crystal  symmetry  case  functional  remark  γ_surf [J/m2]  observed
(101̄0)-oriented Hf₄Ni₃Pd₉ surface  P6̄m2  non-spin-polarized  r2SCAN  -  2.02  -
(102)-oriented CuAgAl surface  P2/m  -  r2SCAN  -  0.89  -
Ba7Ge2S6  Imm2  (010) surface  r2SCAN  -  0.41  -
(111̄)-oriented Y₅Ni₂ surface  C2/c  non-spin-polarized  r2SCAN  -  1.14  -
(201)-oriented CdTe₂ surface  Pa3̄  -  r²SCAN+rVV10  -  0.43  -
TmRu2Si2  I4/mmm  (001) surface  r2SCAN  -  1.64  -
KNa2SbSe3  P213  (210) surface  r²SCAN+rVV10  -  0.40  -
(112̄3)-oriented BiSc₃(BO₃)₄ surface  R32  -  r2SCAN  -  1.06  -
(101)-oriented Ta₇SnO surface  I4̄m2  -  r2SCAN  -  1.80  -
(100)-oriented Cs₈PdI₆ surface  Fm3̄m  -  r²SCAN+rVV10  -  0.13  -
(110)-oriented HfTi₃Si₄ surface  Pm  -  r2SCAN  -  1.87  -
(111)-oriented Hf₂MnIr surface  Amm2  -  r2SCAN  -  1.84  -
(110)-oriented Cd₁₄SiTe₁₆ surface  I4̄2m  -  r²SCAN+rVV10  perhaps lowered by a distortion  0.52  -
(001)-oriented Sc₂Hf₂ZrN₅ surface  I4/mmm  -  r2SCAN  -  1.54  -
(112̄3)-oriented Ba₂AlNbO₆ surface  P6₃/mmc  -  r2SCAN  -  1.24  -
(141)-oriented CaLaCuGaO₅ surface  Cm  -  r2SCAN  may be polar  1.18  -
(120)-oriented Rh₅Ge₃ surface  Pbam  -  r2SCAN  -  1.58  -
(NH4)6Tl3Mg8RuF27  P1  (001) surface  r2SCAN  perhaps lowered by a distortion  0.71  -
(001)-oriented SnGe₂ surface  I4₁/amd  -  r2SCAN  -  0.87  -
(111)-oriented Nb₄Co₃NiSn₄ surface  P4̄3m  non-spin-polarized  r2SCAN  -  1.96  -
(100)-oriented Mg₂Cu₃Be surface  P4₃32  -  r2SCAN  -  1.54  -
(110)-oriented Sc₆Ta₂C₇ surface  Fm3̄m  -  LDA  -  2.21  -
(111)-oriented SiC surface  Pa3̄  -  r2SCAN  may be polar  1.99  SiC (hexagonal, P63mc): mean surface energy = 3 J/m²
(001)-oriented Ti₅Fe₂Ru₈Sn₂Si₃ surface  C2/m  non-spin-polarized  r²SCAN+rVV10  -  2.93  -